First-principles data

crystal & case & theory & remark & result \\
\hline
decomposition of surface-bound MoCl$_{5}$ to surface-bound MoCl$_{4}$ and Cl on Mo(110) with 23.2 coadsorbed B atoms per nm² & supercell area of 1.12 nm² & RPBE//rev-vdW-DF2 & the saddle is mainly another motion than the bond's breaking; further bonds break past the saddle & activation barrier from the adsorbed reactant 0.49 eV; energy of the transition state relative to the gas-phase reactant 0.17 eV \\
the reaction Ru(PhEt)(chd)* → Ru(cyclo[C(CHCH3)CHCHCHCHCH])(chd)* + H* on Ru(0001) precovered with 5.0 O per nm² & 1.59 nm² cell, PhEt: ethylbenzene, chd: 1,3-cyclohexadiene & rev-vdW-DF2 & this method missed its lab check on clean surfaces' barriers & activation barrier from the adsorbed reactant 0.39 eV; energy of the transition state less that on the clean surface, both relative to the gas 0.23 eV \\
reaction Ir(cod)* → Ir* + cod* on Ir(111) & cod: 1,5-cyclooctadiene & RPBE//rev-vdW-DF2 & only an estimate, as no saddle converged & activation barrier from the adsorbed reactant 2.47 eV \\